| Crystal | Space group | Case | Theory | Work function Φ [eV] |
|---|---|---|---|---|
| YRh2B2(010) slab | Fddd, orthorhombic | - | r²SCAN | 4.3 |
| Ni6Pb3As5(0001) slab | P-3m1, trigonal | spin polarization neglected | r²SCAN | 4.2 |
| Hf2N (dihafnium nitride) | Pnnm, orthorhombic | (211)-oriented surface | r²SCAN | 3.3 |
| In2Al2C | R-3m | (01-12) surface | r²SCAN | 3.8 |
| HfNi(210) slab | Pnma, orthorhombic | spin polarization neglected | r²SCAN | 4.0 |
| Ba2Sc8Co3Ir5(001) slab | I4/mmm, tetragonal | - | r²SCAN | 2.4 |
| Pt4Cu2ZnAl(113) slab | P4/mmm, tetragonal | - | r²SCAN | 4.9 |
| FeGa4(211) slab | Im-3m, cubic | - | r²SCAN | 4.3 |
| MgNi2O3(O2) | Cmcm | (010) surface | r²SCAN | 4.8 |
| Ti2TaO3(10-10) slab | P-62m, hexagonal | - | r²SCAN | 3.7 |
| Na5B6C2N4(0001) slab | P-3, trigonal | - | r2SCAN+rVV10 | 2.3 |
| HfIrZn | Cmcm | (010) surface | r²SCAN | 4.3 |
| Pd8AuZn2 | C2/m | (112) surface | r²SCAN | 5.0 |
| YHf2Ir2 | I4/mmm | (103) surface | r²SCAN | 3.4 |
| CuAu7(116) slab | I4/mmm, tetragonal | - | r²SCAN | 5.1 |
| Sn3Te4(0001) slab | R-3m, rhombohedral | - | r2SCAN+rVV10 | 5.0 |
| YIrZn(021) slab | Cmcm, orthorhombic | - | r²SCAN | 3.0 |
| Mg2Zr3Zn2 | I4/mmm | (001) surface | r²SCAN | 2.9 |
| ScTiNiSi2 | C2/m | (10-1) surface, no spin | r²SCAN | 3.7 |
| anti-NiAs-type rhodium monoboride(10-11) slab | - | - | r2SCAN+rVV10 | 5.3 |
| Re3Pt4(11-20) slab | P63/m, hexagonal | - | r²SCAN | 5.3 |
| C40 niobium digermanide(22-43) slab | - | - | r2SCAN+rVV10 | 4.4 |
| TaPtSi | Pnma | (112) surface | r²SCAN | 4.8 |
| Zr4TiGe3(321) slab | I4/mcm, tetragonal | - | r²SCAN | 3.8 |
| Fe2Pt3Al(111) slab | P2/m, monoclinic | - | r²SCAN | 4.8 |
| Ti2TaO2N(11-20) slab | P-6m2, hexagonal | - | r²SCAN | 3.9 |
| LaSc3Ge2(001) slab | P4/nmm, tetragonal | - | r²SCAN | 2.6 |
| ScPt5Si(111) slab | P4/mmm, tetragonal | - | r²SCAN | 4.9 |
| orthorhombic dimanganese boride(130) slab | - | - | r²SCAN | 4.8 |
| GdNi4Al(131) slab | Cmmm, orthorhombic | - | r²SCAN | 4.1 |
| LaTiN2(102) slab | Pmmn, orthorhombic | - | r²SCAN | 3.3 |
| Ti9Ga4B12(0001) slab | P-6m2, hexagonal | - | r²SCAN | 4.4 |